Q: What does HSE06 give for an O vacancy with 2 N in place of 2 O beside it near the interface of monoclinic HfO2(001) on amorphous SiO2 (interface 1, 0.2 Å deep in the monoclinic HfO2) (remark: one site in one model; the defect moves or rebonds away from this site)?
A: The net spin moment (charge state -1) is 1 μB and the largest Hirshfeld spin of one atom, on Si (charge state -1) is 0.38 μB.

Task: estimate the HSE06 result for an O vacancy with added 2 H near the interface of Al-doped HfO2/SiO2 on Si(001) (0.5 Å into the amorphous SiO2 from interface 2, the first interface of SiO2 with HfO2) (remark: one site in one model; the passivant doesn't stay bonded at the defect).
Answer: net spin moment (charge state +2) 0.00 μB

Q: What does HSE06 give for an O vacancy with added H near the interface of SiO2 on the polar faces of 4H-SiC (3.1 Å into the amorphous SiO2 from interface 1, the Si face, (0001), of 4H-SiC against SiO2) (remark: one site in one model; the passivant doesn't stay bonded at the defect)?
A: The net spin moment (charge state +2) is 1 μB, the length of the H atom's shortest bond, to O (charge state +2) is 0.974 Å, the intrinsic atomic orbital (IAO) charge of the H atom (charge state +2) is 0.41 e and the largest Hirshfeld spin of one atom, on Si (charge state +2) is 0.65 μB.

Q: What does HSE06 give for a silicon vacancy near the interface between SiO2 and Si0.75Ge0.25(110) strained to the Si lattice (6.5 Å from interface 2 on the Si0.75Ge0.25 side, at a site with 2 Ge and 2 Si nearest neighbours) (remark: one site in one model)?
A: The net spin moment (charge state -1) is 1 μB, the shortest distance across the vacancy, Si-Ge (charge state -1) is 2.81 Å and the largest Hirshfeld spin of one atom, on Si (charge state -1) is 0.28 μB.